Simulation summary

Task: estimate the HSE06-D3(BJ)//r2SCAN+rVV10 with a ωB97M-V cluster correction result for the reaction N-H* + SiH2(NEt2)2 → N-SiH2(NEt2)* + HNEt2 (first ligand exchange) on Si(100)-2×1 surface with one NH$_{2}$ and one H per dimer and all NH$_{2}$ groups aligned on one side of the row (1.18 nm² supercell) (remark: not checked against measurements).
Answer: reactant E$_{ad}$ (negative for exothermic adsorption) -0.75 eV and reaction energy from separated reactants to separated products 0.16 eV

Q: What does r2SCAN+rVV10 give for the reaction Ta-O-H* + InMe3 → Ta-O-InMe2* + CH4 (next cycle's ligand exchange; following O-H* + TaCl5 → O-TaCl4* + HCl and then O-TaCl4* + H2O → O-TaCl3(OH)* + HCl and then O-TaCl3(OH)* + H2O → O-TaCl2(OH)2* + HCl and then O-TaCl2(OH)2* + H2O → O-TaCl(OH)3* + HCl and then O-TaCl(OH)3* + H2O → O-Ta(OH)4* + HCl; the grafted Ta is bonded to one O and one OH of the surface) on α-cristobalite SiO2(101) with 4.9 single silanols per nm² (1.63 nm² cell) (remark: not checked against measurements)?
A: The reactant E$_{ad}$ (negative for exothermic adsorption) is -1.07 eV, the reaction energy from separated reactants to separated products is -2.12 eV, the ΔE$_{rxn}$ from separated reactants to products still adsorbed on the surface is -2.25 eV and the energy cost of releasing the product molecule from the surface into the gas phase is 0.12 eV.

Q: What does r2SCAN+rVV10 give for the etch step (*Ge)GeF3 + H2O(g) → *GeH + GeF3(OH)(g) (H2O breaking the last Ge-Ge back bond; once the site has reacted with 2 HF) on Ge(111) with a monolayer of H (one on each outermost Ge atom) (1.25 nm² surface cell) (remark: not checked against measurements)?
A: The initial-state adsorption energy E$_{ad}$ (negative for binding) is -0.33 eV.